Task: estimate the MACE-MPA-0 (machine-learned potential) result for tetragonal Nb2Ni2GeSi (P4mm).
Answer: arithmetic mean of the Voigt and Reuss shear moduli 83.77 GPa, VRH Young's modulus 219.5 GPa, elastic constant C11 255.7 GPa, elastic constant C12 177.0 GPa, elastic constant C13 141.4 GPa and elastic constant C33 303.0 GPa

Task: estimate the MACE-MPA-0 (machine-learned potential) result for HfPtZn2 (F-43m).
Answer: arithmetic mean of the Voigt and Reuss shear moduli 28.76 GPa, VRH Young's modulus 80.97 GPa, elastic constant C11 156.7 GPa, elastic constant C12 140.3 GPa, elastic constant C44 61.90 GPa and Hill-averaged Poisson ratio 0.407

Q: What does DFT-LDA give for tetragonal Al2Se5 (I4/m)?
A: The arithmetic mean of the Voigt and Reuss shear moduli is 25.43 GPa, the VRH Young's modulus is 59.48 GPa, the elastic constant C11 is 63.59 GPa, the elastic constant C12 is -4.33 GPa, the elastic constant C13 is 16.52 GPa and the elastic constant C33 is 104.2 GPa.

Task: estimate the PET-OMAD-S (machine-learned potential) result for orthorhombic VMoSiGe (Pmm2).
Answer: arithmetic mean of the Voigt and Reuss shear moduli 71.66 GPa, VRH Young's modulus 188.7 GPa, Hill-averaged Poisson ratio 0.316, polycrystalline P-wave velocity 6.096 km s⁻¹, transverse sound velocity v_t of the polycrystalline aggregate 3.159 km s⁻¹ and Debye characteristic temperature from elastic data 433.6 K